Simulation summary

zinc-blende CdSe [F-43m]; PET-OMat-S (machine-learned potential); incompressibility 45 GPa [measured: CdSe (P63mc): bulk modulus = 53 GPa]
Ga3In3As2P4 [Cm]; MACE-MPA-0 (machine-learned potential); incompressibility 65 GPa
Cs2AgInBr2Cl4 [I4/mmm]; GGA-PBEsol; incompressibility 30 GPa
Pd2Co5 [R-3m]; PET-OMat-S (machine-learned potential); incompressibility 184 GPa